{"formula": "TaAl₃ deposited on H-terminated diamond(110)", "xc": "r²SCAN", "specific interfacial energy [J/m²]": 0.93}
{"formula": "Er₃Si₅ deposited on Si(001), with interfacial La", "xc": "r²SCAN", "specific interfacial energy [J/m²]": 0.48}
{"formula": "Y deposited on InP(001)", "xc": "r²SCAN", "specific interfacial energy [J/m²]": -4.04}
{"formula": "LaCu₂ deposited on α-Ga₂O₃(0001)", "xc": "r²SCAN", "specific interfacial energy [J/m²]": -2.58}
{"formula": "ZrIr₂ deposited on α-Ga₂O₃(0001)", "xc": "r²SCAN", "specific interfacial energy [J/m²]": -0.56}
{"formula": "ScCu2Ga on AlGaN2(000-1)", "xc": "r²SCAN", "specific interfacial energy [J/m²]": -0.06}
{"formula": "LaZn₄ deposited on GaN(101̄0)", "xc": "r²SCAN", "specific interfacial energy [J/m²]": 0.69}
{"formula": "ZrOs2 on 6H-SiC(000-1)", "xc": "r²SCAN", "specific interfacial energy [J/m²]": 1.05}